crystal; space group; case; theory; remark; activation energy for Hf-vacancy-mediated diffusion at equilibrium under Hf-rich conditions, referenced to the most stable site [eV]; Q (V_N mechanism, equilibrium, Hf-rich, from the most stable site) [eV]; Q (V_Hf mechanism, equilibrium, N-rich, from the most stable site) [eV]; activation energy for N-vacancy-mediated diffusion at equilibrium under N-rich conditions, referenced to the most stable site [eV]
hafnium nitride (HfN); No. 225; dissolved Cd, rich limits set by the pure elements or spontaneous vacancies, ignoring other compounds; r2SCAN; this method missed its lab check; 5.21; 6.34; 4.32; 9.00